Relaxed structures from a DFT study of these cases:
- tricarbonyl(cycloheptatriene)molybdenum adsorbed on a full inhibitor layer of aniline (bound by aniline → C6H6N* + ½ H2; 4.5 per nm²) on bare TiN(100)
- the reaction Mo(cht)(CO)3 → C10H7MoO3* + H* (by C-H scission, on the surface's metal atoms; Mo(cht)(CO)3 = tricarbonyl(cycloheptatriene)molybdenum) at a full inhibitor layer of aniline (bound by aniline → C6H6N* + ½ H2; 4.5 per nm²) on bare TiN(100)
- the reaction Mo(cht)(CO)3 → Mo(cht)(CO)2* + CO* (Mo(cht)(CO)3 = tricarbonyl(cycloheptatriene)molybdenum) at a full inhibitor layer of aniline (bound by aniline → C6H6N* + ½ H2; 4.5 per nm²) on bare TiN(100)
- the reaction [C6H6N]* + Mo(cht)(CO)3 → [C6H6N]Mo(cht)(CO)2* + CO (Mo(cht)(CO)3 = tricarbonyl(cycloheptatriene)molybdenum) at a full inhibitor layer of aniline (bound by aniline → C6H6N* + ½ H2; 4.5 per nm²) on bare TiN(100)
- tricarbonyl(cycloheptatriene)molybdenum adsorbed on a full inhibitor layer of aniline (bound by aniline → C6H6N* + ½ H2; 4.5 per nm²), less one molecule per cell, on bare TiN(100)
- the reaction [C6H6N]* + Mo(cht)(CO)3 → [C6H6N]Mo(cht)(CO)2* + CO (Mo(cht)(CO)3 = tricarbonyl(cycloheptatriene)molybdenum) at a full inhibitor layer of aniline (bound by aniline → C6H6N* + ½ H2; 4.5 per nm²), less one molecule per cell, on bare TiN(100)
- the reaction Mo(cht)(CO)3 → Mo(cht)(CO)2* + CO* (and then CO leaves to the gas; Mo(cht)(CO)3 = tricarbonyl(cycloheptatriene)molybdenum) at a full inhibitor layer of aniline (bound by aniline → C6H6N* + ½ H2; 4.5 per nm²), less one molecule per cell, on bare TiN(100)
- the reaction Mo(cht)(CO)3 → C10H7MoO3* + H* (by C-H scission, on the surface's metal atoms; Mo(cht)(CO)3 = tricarbonyl(cycloheptatriene)molybdenum) at a full inhibitor layer of aniline (bound by aniline → C6H6N* + ½ H2; 4.5 per nm²), less one molecule per cell, on bare TiN(100)

They can include metastable forms and reference structures, such as a clean host or a free molecule. Learned potentials proposed many of the starting structures, and made any amorphous part.

A slab (C52H50MoN87O3Ti80), relaxed in r2SCAN+rVV10 with the first 80 atoms held:
273
Lattice="13.3585 0 0 0 13.3585 0 0 0 30" pbc="T T F"
N 0 0 6
N 6.679 0 6
Ti 4.676 0.668 6
Ti 11.355 0.668 6
N 2.672 1.336 6
N 9.351 1.336 6
Ti 0.668 2.004 6
Ti 7.347 2.004 6
N 5.343 2.672 6
N 12.023 2.672 6
Ti 3.34 3.34 6
Ti 10.019 3.34 6
N 1.336 4.008 6
N 8.015 4.008 6
Ti 6.011 4.676 6
Ti 12.691 4.676 6
N 4.008 5.343 6
N 10.687 5.343 6
Ti 2.004 6.011 6
Ti 8.683 6.011 6
N 0 6.679 6
N 6.679 6.679 6
Ti 4.676 7.347 6
Ti 11.355 7.347 6
N 2.672 8.015 6
N 9.351 8.015 6
Ti 0.668 8.683 6
Ti 7.347 8.683 6
N 5.343 9.351 6
N 12.023 9.351 6
Ti 3.34 10.019 6
Ti 10.019 10.019 6
N 1.336 10.687 6
N 8.015 10.687 6
Ti 6.011 11.355 6
Ti 12.691 11.355 6
N 4.008 12.023 6
N 10.687 12.023 6
Ti 2.004 12.691 6
Ti 8.683 12.691 6
Ti 0 0 8.112
Ti 6.679 0 8.112
N 4.676 0.668 8.112
N 11.355 0.668 8.112
Ti 2.672 1.336 8.112
Ti 9.351 1.336 8.112
N 0.668 2.004 8.112
N 7.347 2.004 8.112
Ti 5.343 2.672 8.112
Ti 12.023 2.672 8.112
N 3.34 3.34 8.112
N 10.019 3.34 8.112
Ti 1.336 4.008 8.112
Ti 8.015 4.008 8.112
N 6.011 4.676 8.112
N 12.691 4.676 8.112
Ti 4.008 5.343 8.112
Ti 10.687 5.343 8.112
N 2.004 6.011 8.112
N 8.683 6.011 8.112
Ti 0 6.679 8.112
Ti 6.679 6.679 8.112
N 4.676 7.347 8.112
N 11.355 7.347 8.112
Ti 2.672 8.015 8.112
Ti 9.351 8.015 8.112
N 0.668 8.683 8.112
N 7.347 8.683 8.112
Ti 5.343 9.351 8.112
Ti 12.023 9.351 8.112
N 3.34 10.019 8.112
N 10.019 10.019 8.112
Ti 1.336 10.687 8.112
Ti 8.015 10.687 8.112
N 6.011 11.355 8.112
N 12.691 11.355 8.112
Ti 4.008 12.023 8.112
Ti 10.687 12.023 8.112
N 2.004 12.691 8.112
N 8.683 12.691 8.112
N 13.357 0.001 10.244
Ti 11.362 0.626 10.238
Ti 4.69 0.655 10.234
N 9.358 1.328 10.243
Ti 0.673 2.021 10.221
Ti 7.353 2.002 10.228
N 5.341 2.675 10.242
Ti 3.322 3.348 10.236
Ti 10.002 3.354 10.229
Ti 6.056 4.684 10.227
Ti 12.725 4.69 10.235
N 4.011 5.342 10.245
N 10.686 5.343 10.247
Ti 1.967 6.002 10.216
Ti 8.64 5.999 10.22
Ti 4.705 7.325 10.216
Ti 11.371 7.332 10.219
N 2.681 8.009 10.234
N 9.354 8.015 10.247
Ti 0.665 8.676 10.211
Ti 7.349 8.684 10.231
N 5.338 9.358 10.241
N 12.01 9.352 10.238
Ti 3.314 10.037 10.231
Ti 9.996 10.064 10.227
Ti 6.05 11.37 10.225
Ti 12.707 11.351 10.239
N 4.009 12.023 10.248
N 10.687 12.021 10.239
Ti 1.978 12.684 10.231
Ti 8.662 12.673 10.234
N 6.68 0.007 10.262
N 2.676 1.332 10.253
N 12.018 2.672 10.253
N 1.339 4.008 10.253
N 8.023 3.999 10.254
N 6.679 6.686 10.256
N 13.354 6.682 10.258
N 1.333 10.681 10.252
N 8.014 10.681 10.259
Ti 9.361 1.334 12.223
Ti 5.353 2.659 12.226
Ti 10.688 5.345 12.232
Ti 2.677 8.001 12.21
Ti 9.336 8.018 12.232
Ti 5.343 9.347 12.225
Ti 12.019 9.349 12.222
Ti 3.997 12.038 12.243
N 11.347 0.667 12.337
Ti 2.643 1.362 12.283
N 0.659 1.997 12.258
N 7.363 2.012 12.309
Ti 12.05 2.654 12.267
N 6.017 4.669 12.313
Ti 4.011 5.343 12.258
N 2.023 6.02 12.325
N 8.693 6.024 12.323
N 11.328 7.348 12.343
N 4.652 7.353 12.324
N 0.673 8.667 12.258
N 7.345 8.676 12.329
N 10.022 10.005 12.346
N 12.688 11.336 12.341
N 5.992 11.362 12.333
N 2.013 12.677 12.315
N 8.686 12.701 12.337
Ti 13.351 13.327 12.302
N 4.662 0.669 12.36
N 3.362 3.338 12.354
N 10.035 3.333 12.363
Ti 1.381 4.058 12.444
N 12.679 4.696 12.36
N 3.344 10.014 12.377
Ti 10.686 12.018 12.442
Ti 8.046 3.991 12.539
Ti 6.646 6.677 12.488
Ti 13.327 6.709 12.524
Ti 1.365 10.648 12.502
Ti 8.025 10.679 12.518
Ti 6.659 13.35 12.514
H 10.748 12.015 14.22
H 4.751 4.668 14.278
N 6.729 0.212 14.497
N 1.28 4.011 14.502
N 8.009 4.139 14.494
N 6.483 6.741 14.483
N 0.101 7.09 14.481
H 9.666 8.705 14.532
N 1.113 10.501 14.474
N 7.867 10.682 14.486
H 0.778 7.836 14.623
H 7.517 0.823 14.706
H 7.446 4.981 14.651
H 0.142 10.732 14.66
H 0.599 4.717 14.774
H 3.597 9.552 14.785
H 7.351 11.517 14.775
C 13.339 0.106 14.901
C 1.35 0.392 14.948
C 1.801 1.701 14.916
H 9.79 2.191 14.858
C 0.866 2.774 14.862
H 11.426 5.415 14.915
H 7.125 7.414 14.9
C 12.427 1.158 15.042
H 2.863 1.927 14.995
H 4.71 11.894 15.018
H 12.966 12.455 14.974
H 2.056 12.934 14.999
H 11.377 0.903 15.109
C 12.846 2.471 15.057
H 12.141 3.284 15.195
C 4.66 5.264 15.185
C 5.575 6.309 15.424
C 9.057 8.792 15.432
C 5.811 0.324 15.523
C 8.141 9.863 15.534
C 8.465 3.665 15.69
C 13.017 6.642 15.7
C 3.064 9.732 15.713
C 1.75 10.23 15.66
C 4.769 12.755 15.685
C 9.383 2.602 15.779
C 11.945 5.741 15.816
H 3.111 4.014 15.95
C 3.797 4.816 16.178
H 6.71 2.093 16.354
H 9.998 7.124 16.382
H 11.285 10.903 16.35
C 5.913 1.368 16.462
C 9.29 7.934 16.498
H 9.799 12.663 16.564
C 5.579 6.854 16.721
C 3.881 12.873 16.748
H 1.149 7.717 16.829
C 7.52 10.052 16.793
C 8.004 4.229 16.903
H 7.297 5.049 16.862
C 0.295 7.052 16.893
H 6.296 7.632 16.941
H 4.711 9.163 16.933
C 3.688 9.509 16.93
C 1.097 10.463 16.889
H 0.091 10.867 16.874
H 6.826 10.881 16.905
H 3.098 12.139 16.873
C 9.804 2.128 17.014
H 10.548 1.342 17.064
H 10.704 4.578 17.109
C 11.532 5.271 17.054
C 10.798 10.959 17.318
C 3.805 5.388 17.442
C 5.01 1.488 17.504
C 9.89 12.044 17.451
C 3.983 0.56 17.657
C 4.716 6.407 17.704
C 8.655 8.128 17.719
C 7.783 9.209 17.857
O 0.323 0.498 18.003
H 11.927 9.288 17.968
C 8.411 3.73 18.125
C 13.225 6.589 18.124
C 3.025 9.728 18.133
C 1.718 10.206 18.098
H 5.108 2.321 18.192
C 9.316 2.673 18.197
H 3.121 5.038 18.205
C 12.16 5.694 18.22
C 11.17 10.004 18.275
C 12.831 13.215 18.43
H 8.567 13.348 18.446
H 3.27 0.647 18.467
H 8.843 7.452 18.544
C 9.145 12.438 18.559
H 4.754 6.865 18.687
H 7.285 9.387 18.805
H 8.025 4.179 19.034
H 0.387 6.918 19.018
H 1.183 10.394 19.022
H 3.523 9.548 19.077
H 9.659 2.304 19.155
H 11.833 5.316 19.181
Mo 11.393 12.197 19.366
C 10.736 9.898 19.609
C 9.116 11.834 19.857
H 11.227 9.131 20.198
C 9.797 10.702 20.314
C 11.274 0.481 20.438
H 8.524 12.359 20.597
C 12.822 11.733 20.651
O 11.228 1.435 21.087
H 9.666 10.461 21.362
O 0.28 11.484 21.422

A slab (C52H50MoN87O3Ti80), relaxed in r2SCAN+rVV10 with the first 80 atoms held:
273
Lattice="13.3585 0 0 0 13.3585 0 0 0 30" pbc="T T F"
N 0 0 6
N 6.679 0 6
Ti 4.676 0.668 6
Ti 11.355 0.668 6
N 2.672 1.336 6
N 9.351 1.336 6
Ti 0.668 2.004 6
Ti 7.347 2.004 6
N 5.343 2.672 6
N 12.023 2.672 6
Ti 3.34 3.34 6
Ti 10.019 3.34 6
N 1.336 4.008 6
N 8.015 4.008 6
Ti 6.011 4.676 6
Ti 12.691 4.676 6
N 4.008 5.343 6
N 10.687 5.343 6
Ti 2.004 6.011 6
Ti 8.683 6.011 6
N 0 6.679 6
N 6.679 6.679 6
Ti 4.676 7.347 6
Ti 11.355 7.347 6
N 2.672 8.015 6
N 9.351 8.015 6
Ti 0.668 8.683 6
Ti 7.347 8.683 6
N 5.343 9.351 6
N 12.023 9.351 6
Ti 3.34 10.019 6
Ti 10.019 10.019 6
N 1.336 10.687 6
N 8.015 10.687 6
Ti 6.011 11.355 6
Ti 12.691 11.355 6
N 4.008 12.023 6
N 10.687 12.023 6
Ti 2.004 12.691 6
Ti 8.683 12.691 6
Ti 0 0 8.112
Ti 6.679 0 8.112
N 4.676 0.668 8.112
N 11.355 0.668 8.112
Ti 2.672 1.336 8.112
Ti 9.351 1.336 8.112
N 0.668 2.004 8.112
N 7.347 2.004 8.112
Ti 5.343 2.672 8.112
Ti 12.023 2.672 8.112
N 3.34 3.34 8.112
N 10.019 3.34 8.112
Ti 1.336 4.008 8.112
Ti 8.015 4.008 8.112
N 6.011 4.676 8.112
N 12.691 4.676 8.112
Ti 4.008 5.343 8.112
Ti 10.687 5.343 8.112
N 2.004 6.011 8.112
N 8.683 6.011 8.112
Ti 0 6.679 8.112
Ti 6.679 6.679 8.112
N 4.676 7.347 8.112
N 11.355 7.347 8.112
Ti 2.672 8.015 8.112
Ti 9.351 8.015 8.112
N 0.668 8.683 8.112
N 7.347 8.683 8.112
Ti 5.343 9.351 8.112
Ti 12.023 9.351 8.112
N 3.34 10.019 8.112
N 10.019 10.019 8.112
Ti 1.336 10.687 8.112
Ti 8.015 10.687 8.112
N 6.011 11.355 8.112
N 12.691 11.355 8.112
Ti 4.008 12.023 8.112
Ti 10.687 12.023 8.112
N 2.004 12.691 8.112
N 8.683 12.691 8.112
N 13.354 0.006 10.244
Ti 11.351 0.63 10.243
Ti 4.683 0.653 10.225
N 2.674 1.333 10.248
N 9.355 1.329 10.243
Ti 0.672 2.021 10.215
Ti 7.355 1.996 10.231
N 5.343 2.676 10.241
Ti 3.322 3.345 10.226
Ti 10.004 3.354 10.236
N 1.341 4.012 10.247
Ti 6.057 4.692 10.226
Ti 12.721 4.688 10.233
N 4.011 5.345 10.244
N 10.688 5.341 10.25
Ti 1.966 6.015 10.223
Ti 8.648 5.994 10.224
Ti 4.702 7.335 10.222
Ti 11.38 7.325 10.222
N 2.68 8.012 10.245
N 9.359 8.015 10.243
Ti 0.671 8.677 10.219
Ti 7.349 8.679 10.23
N 5.339 9.358 10.239
N 12.012 9.354 10.239
Ti 3.314 10.033 10.235
Ti 9.995 10.069 10.227
Ti 6.054 11.366 10.229
Ti 12.703 11.359 10.231
N 4.009 12.021 10.248
N 10.686 12.023 10.239
Ti 1.979 12.686 10.231
Ti 8.666 12.674 10.235
N 6.678 0.005 10.258
N 12.017 2.672 10.255
N 8.021 3.997 10.258
N -0.001 6.683 10.254
N 6.682 6.686 10.26
N 1.331 10.683 10.253
N 8.016 10.681 10.258
Ti 9.346 1.335 12.243
Ti 5.345 2.663 12.222
Ti 4.018 5.351 12.236
Ti 2.668 8.014 12.245
Ti 9.349 8.019 12.214
Ti 5.353 9.344 12.223
Ti 12.027 9.356 12.222
Ti 3.985 12.031 12.25
N 4.643 0.672 12.324
N 11.348 0.673 12.347
Ti 2.645 1.361 12.283
N 0.661 2.001 12.257
N 7.347 1.995 12.315
Ti 12.054 2.657 12.269
N 3.368 3.343 12.338
N 10.038 3.331 12.347
N 6.01 4.68 12.336
N 12.683 4.677 12.337
Ti 10.692 5.331 12.262
N 2.019 6.029 12.339
N 8.702 6.016 12.334
N 4.661 7.353 12.34
N 11.342 7.363 12.325
N 0.667 8.661 12.282
N 7.357 8.677 12.325
N 6.001 11.35 12.329
N 12.683 11.353 12.322
N 2.008 12.679 12.321
N 8.681 12.7 12.332
Ti 13.353 13.345 12.3
Ti 1.394 4.055 12.42
N 3.346 10.023 12.367
N 10.021 10.007 12.357
Ti 10.694 12.025 12.446
Ti 8.035 3.992 12.511
Ti 6.664 6.675 12.51
Ti 13.321 6.702 12.519
Ti 1.343 10.674 12.474
Ti 6.646 13.339 12.486
Ti 8.038 10.671 12.56
H 10.81 12.023 14.218
H 9.613 1.776 14.413
H 10.607 6.473 14.374
N 0.987 10.459 14.441
N 6.462 0.105 14.464
N 7.987 3.915 14.484
N 1.444 4.078 14.498
H 4.786 4.914 14.477
N 13.274 6.704 14.508
N 6.678 6.83 14.509
N 7.915 10.74 14.513
H 3.308 9.142 14.57
H 0.744 4.789 14.697
H 0.057 10.808 14.653
H 7.323 11.551 14.716
H 7.066 0.864 14.774
H 7.485 4.731 14.826
H 7.341 7.536 14.824
H 9.963 9.034 14.778
H 4.954 11.265 14.792
C 0.069 0.205 14.917
C 1.447 0.463 14.934
C 1.913 1.766 14.891
C 0.996 2.855 14.855
H 0.809 6.957 14.926
H 2.975 1.985 14.952
H 13.045 12.556 14.973
H 2.14 12.992 14.969
C 12.533 1.275 15.086
C 12.972 2.581 15.083
H 11.482 1.054 15.211
H 12.28 3.406 15.234
C 11.06 5.993 15.238
C 9.02 1.881 15.321
C 2.604 8.893 15.359
C 1.358 9.555 15.395
C 5.452 13.285 15.381
C 8.241 3.04 15.499
C 5.008 5.326 15.458
C 12.443 6.146 15.455
C 4.713 12.087 15.464
C 6.008 6.312 15.59
C 9.445 9.267 15.706
C 8.377 10.189 15.676
H 9.173 5.409 16.03
H 9.682 0.004 16.095
H 5.693 1.881 16.245
C 10.238 5.436 16.208
C 5.16 0.94 16.317
C 9.138 0.919 16.318
H 3.558 4.078 16.404
H 3.979 7.61 16.375
C 3.001 8.07 16.408
C 0.504 9.265 16.482
H 12.863 9.69 16.484
C 3.806 11.888 16.504
C 4.342 4.812 16.561
H 3.293 10.936 16.579
C 12.953 5.674 16.684
H 11.877 12.283 16.692
C 7.716 3.256 16.795
H 0.659 5.759 16.87
C 6.32 6.736 16.902
H 10.724 8.034 16.897
C 9.892 8.728 16.905
C 7.786 10.537 16.913
H 6.961 11.243 16.914
H 7.154 4.164 16.986
H 7.09 7.49 17.039
C 4.241 0.742 17.328
H 0.796 12 17.283
C 10.758 4.961 17.403
C 3.571 12.884 17.443
C 2.178 7.863 17.507
C 0.915 8.456 17.524
C 8.546 1.121 17.557
C 12.128 5.086 17.628
C 12.069 11.993 17.718
C 7.875 2.32 17.796
C 4.664 5.243 17.843
H 4.042 1.544 18.031
C 5.66 6.207 17.999
O 0.921 2.193 18.118
H 10.112 4.505 18.142
C 9.283 9.065 18.11
C 8.225 9.974 18.099
C 0.08 11.805 18.074
H 10.014 12.194 18.074
H 8.61 0.372 18.336
H 2.506 7.228 18.32
H 0.235 8.269 18.348
H 2.869 12.732 18.252
C 0.295 1.379 18.637
H 12.562 4.715 18.55
C 10.955 11.954 18.551
H 4.146 4.839 18.704
H 7.441 2.51 18.772
H 5.927 6.557 18.991
H 9.629 8.627 19.039
H 7.73 10.244 19.027
C 0.619 11.433 19.313
H 1.697 11.341 19.353
Mo 12.585 0.026 19.617
C 11.273 1.501 19.779
O 10.562 2.398 19.899
C 10.879 11.701 19.951
H 9.898 11.822 20.394
C 13.304 11.26 20.545
C 11.926 11.398 20.832
C 0.053 0.826 21.226
H 0.585 11.092 21.403
H 11.654 11.31 21.877
O 0.533 1.3 22.158

A slab (C42H42N87Ti80), relaxed in r2SCAN+rVV10 with the first 80 atoms held:
251
Lattice="13.3585 0 0 0 13.3585 0 0 0 27.5" pbc="T T F"
N 0 0 6
N 6.679 0 6
Ti 4.676 0.668 6
Ti 11.355 0.668 6
N 2.672 1.336 6
N 9.351 1.336 6
Ti 0.668 2.004 6
Ti 7.347 2.004 6
N 5.343 2.672 6
N 12.023 2.672 6
Ti 3.34 3.34 6
Ti 10.019 3.34 6
N 1.336 4.008 6
N 8.015 4.008 6
Ti 6.011 4.676 6
Ti 12.691 4.676 6
N 4.008 5.343 6
N 10.687 5.343 6
Ti 2.004 6.011 6
Ti 8.683 6.011 6
N 0 6.679 6
N 6.679 6.679 6
Ti 4.676 7.347 6
Ti 11.355 7.347 6
N 2.672 8.015 6
N 9.351 8.015 6
Ti 0.668 8.683 6
Ti 7.347 8.683 6
N 5.343 9.351 6
N 12.023 9.351 6
Ti 3.34 10.019 6
Ti 10.019 10.019 6
N 1.336 10.687 6
N 8.015 10.687 6
Ti 6.011 11.355 6
Ti 12.691 11.355 6
N 4.008 12.023 6
N 10.687 12.023 6
Ti 2.004 12.691 6
Ti 8.683 12.691 6
Ti 0 0 8.112
Ti 6.679 0 8.112
N 4.676 0.668 8.112
N 11.355 0.668 8.112
Ti 2.672 1.336 8.112
Ti 9.351 1.336 8.112
N 0.668 2.004 8.112
N 7.347 2.004 8.112
Ti 5.343 2.672 8.112
Ti 12.023 2.672 8.112
N 3.34 3.34 8.112
N 10.019 3.34 8.112
Ti 1.336 4.008 8.112
Ti 8.015 4.008 8.112
N 6.011 4.676 8.112
N 12.691 4.676 8.112
Ti 4.008 5.343 8.112
Ti 10.687 5.343 8.112
N 2.004 6.011 8.112
N 8.683 6.011 8.112
Ti 0 6.679 8.112
Ti 6.679 6.679 8.112
N 4.676 7.347 8.112
N 11.355 7.347 8.112
Ti 2.672 8.015 8.112
Ti 9.351 8.015 8.112
N 0.668 8.683 8.112
N 7.347 8.683 8.112
Ti 5.343 9.351 8.112
Ti 12.023 9.351 8.112
N 3.34 10.019 8.112
N 10.019 10.019 8.112
Ti 1.336 10.687 8.112
Ti 8.015 10.687 8.112
N 6.011 11.355 8.112
N 12.691 11.355 8.112
Ti 4.008 12.023 8.112
Ti 10.687 12.023 8.112
N 2.004 12.691 8.112
N 8.683 12.691 8.112
N 13.354 0.005 10.249
Ti 4.689 0.65 10.227
Ti 11.362 0.668 10.241
N 2.676 1.332 10.249
N 9.354 1.331 10.238
Ti 0.674 2.019 10.219
Ti 7.356 2.001 10.228
N 5.342 2.676 10.241
Ti 3.321 3.345 10.225
Ti 9.999 3.356 10.234
N 1.341 4.012 10.25
Ti 6.056 4.692 10.226
Ti 12.72 4.678 10.238
N 4.011 5.345 10.244
Ti 1.967 6.015 10.223
Ti 8.649 6.001 10.229
Ti 4.704 7.334 10.222
Ti 11.383 7.325 10.221
N 2.681 8.011 10.243
N 9.358 8.009 10.239
Ti 0.671 8.675 10.218
Ti 7.348 8.68 10.231
N 5.336 9.358 10.24
N 12.014 9.354 10.237
Ti 3.306 10.035 10.235
Ti 9.982 10.035 10.218
Ti 12.73 11.349 10.224
Ti 6.053 11.362 10.229
N 10.686 12.024 10.245
Ti 1.98 12.689 10.233
Ti 8.64 12.683 10.218
N 6.673 0.005 10.257
N 12.018 2.677 10.253
N 8.02 4.001 10.258
N 10.688 5.341 10.251
N -0.001 6.679 10.253
N 6.682 6.686 10.261
N 1.335 10.683 10.253
N 8.015 10.681 10.253
N 4.009 12.021 10.252
Ti 9.346 1.337 12.239
Ti 5.345 2.662 12.222
Ti 4.018 5.35 12.236
Ti 2.666 8.013 12.242
Ti 9.35 8.024 12.218
Ti 5.353 9.345 12.224
Ti 12.03 9.359 12.22
Ti 10.68 12.026 12.226
N 4.643 0.672 12.323
Ti 2.645 1.358 12.281
N 0.659 1.999 12.268
N 7.347 1.996 12.311
Ti 12.051 2.652 12.271
N 3.368 3.34 12.335
N 10.036 3.333 12.344
N 6.012 4.68 12.339
N 12.684 4.678 12.343
Ti 10.694 5.331 12.262
N 2.019 6.027 12.339
N 8.703 6.015 12.337
N 4.66 7.353 12.341
N 11.341 7.364 12.321
N 0.668 8.666 12.286
N 7.356 8.681 12.329
N 10.028 10.018 12.349
N 6.004 11.349 12.33
Ti 3.987 12.031 12.257
N 2.007 12.685 12.327
N 8.688 12.7 12.324
Ti 13.347 13.34 12.299
N 11.343 0.662 12.368
Ti 1.395 4.055 12.429
N 3.35 10.021 12.361
N 12.671 11.358 12.353
Ti 8.033 3.992 12.517
Ti 6.665 6.673 12.514
Ti 13.321 6.702 12.516
Ti 1.344 10.671 12.484
Ti 6.651 13.34 12.49
Ti 8.045 10.676 12.551
H 10.611 6.385 14.349
H 9.655 1.786 14.379
N 6.46 0.115 14.463
N 7.983 3.884 14.492
N 1.468 4.055 14.496
H 4.835 4.871 14.475
N 13.271 6.744 14.5
N 6.681 6.827 14.512
H 3.222 8.878 14.473
N 1.091 10.496 14.452
N 8.009 10.776 14.502
H 0.799 4.786 14.732
H 9.976 8.955 14.716
H 0.275 11.022 14.738
H 5.073 11.198 14.733
H 7.431 11.594 14.723
H 7.025 0.899 14.784
H 7.335 7.541 14.827
C 1.88 1.723 14.909
H 2.954 1.902 14.915
C 1.003 2.841 14.881
H 7.466 4.681 14.855
H 0.791 7.053 14.916
C 1.379 0.433 15.023
C 13.356 0.216 15.09
C 12.982 2.612 15.148
H 2.055 12.947 15.061
C 12.505 1.324 15.232
C 11.083 5.957 15.231
C 9.047 1.845 15.281
H 12.315 3.461 15.276
C 2.563 8.777 15.334
H 12.951 12.588 15.273
H 11.455 1.164 15.426
C 1.445 9.63 15.445
C 4.782 11.988 15.422
C 5.46 13.223 15.376
C 8.248 2.986 15.487
C 5.045 5.286 15.457
C 12.452 6.196 15.459
C 6.022 6.295 15.592
C 9.521 9.251 15.659
C 8.495 10.217 15.657
H 9.219 5.3 16.023
H 9.762 13.329 16.046
C 10.277 5.398 16.214
C 5.117 0.83 16.344
C 9.192 0.869 16.261
H 5.61 1.796 16.31
H 3.834 7.355 16.294
H 3.622 4.005 16.398
C 2.952 7.969 16.396
H 3.43 10.733 16.506
C 3.885 11.712 16.451
C 4.387 4.757 16.558
C 12.965 5.822 16.72
C 0.716 9.586 16.654
C 7.723 3.161 16.789
H 10.822 8.013 16.824
H 13.194 10.215 16.754
H 0.658 5.995 16.92
C 6.318 6.729 16.905
C 10.015 8.735 16.852
C 7.977 10.619 16.909
H 7.181 11.356 16.928
H 7.142 4.053 17.001
H 7.069 7.502 17.043
C 4.2 0.554 17.342
C 10.805 5.01 17.437
C 3.587 12.664 17.416
C 8.613 1.032 17.511
C 2.243 7.969 17.59
C 12.16 5.233 17.678
C 1.113 8.78 17.703
C 7.911 2.208 17.772
C 4.692 5.2 17.841
C 5.665 6.188 17.999
H 3.966 1.322 18.072
C 9.489 9.14 18.073
C 8.464 10.083 18.088
H 10.171 4.555 18.187
H 2.884 12.436 18.207
H 8.721 0.266 18.268
H 2.564 7.343 18.412
H 12.596 4.943 18.628
H 0.532 8.779 18.618
H 4.181 4.787 18.702
H 7.475 2.371 18.752
H 5.916 6.548 18.991
H 9.875 8.727 18.997
H 8.037 10.407 19.031
